Simulation summary

At the r²SCAN level, CoReTa2 (Fm-3m) (treated as non-magnetic) shows a D_calc of 16.53 g cm⁻³, an atomisation energy per atom of 7.21 eV/atom and a DOS at EF of 1.32 per eV per atom. At the r2SCAN+rVV10 level, BiEuRb (P4/nmm) shows a D_calc of 5.52 g cm⁻³, a ΔE vs. competing phases of 12 meV atom⁻¹ and an atomisation energy per atom of 2.74 eV/atom. At the vdW-DF3-opt2 level, CdKCl3 (R-3m) shows a D_calc of 2.86 g cm⁻³ and a ΔE vs. competing phases of 88 meV atom⁻¹. When CdKCl3 (E24, Pnma) is measured, the density is 3.33 g/cm³. According to r²SCAN, CoNa2S2 (Ibam) has a D_calc of 2.78 g cm⁻³, a ΔE vs. competing phases of 0 meV atom⁻¹ and an atomisation energy per atom of 3.54 eV/atom.